DFT results

Task: estimate the r²SCAN+rVV10 result for Zr3TeSe2 in No. 155.
Answer: formation energy referenced to the P-6m2 phases of ZrTe and ZrSe 48.89 meV/atom